First-principles data

Formula  Symmetry  Case  Method  Remark  ΔEf [eV]
In5GaP5As  Pmm2  neutral In vacancy (site 5 of 5), 24-atom cell, from the pure elements  rMS-RPBEl  doubtful: it includes the strain energy of another functional's geometry  3.2
YLa₂Sb₂  P4/mbm, no. 127  V_{Sb}⁰, 30-atom supercell, referenced to the pure elements  DFT-PBEsol  -  3.7
BiAg₃Se₄  Pmn2₁, no. 31  V_{Se}⁰ (site 1 of 3), 32-atom supercell, referenced to the pure elements  DFT-PBEsol  doubtful: a reported test of magnetic order or of stability may not show what is said of it  0.0
GaAgSe₂O₈  C2/m, no. 12  V_{Ga}⁰, 48-atom supercell, referenced to the pure elements  DFT (LDA)  doubtful: it includes the strain energy of another functional's geometry  7.2
Nb₃Ti₄  P2₁/m, no. 11  V_{Nb}⁰ (site 2 of 3), supercell of 28 atoms, under niobium-rich conditions  MACE-MPA-0 (machine-learned potential)  -  1.7
Ga₂NAs  Pm, no. 6  V_{As}⁰ (site 3 of 3), 24-atom supercell, referenced to the pure elements  MACE-MPA-0 (machine-learned potential)  -  1.4
FeMoV₂  P4/mmm, no. 123  v_{Mo}⁰, 32-atom supercell, referenced to the pure elements  DFT-HSE06  doubtful: it includes the strain energy of another functional's geometry  3.1
AgSrBaSb  F4̄3m, no. 216  Ag_{Sr}⁰, 32-atom supercell, referenced to the pure elements  SevenNet-0 (machine-learned potential)  -  1.9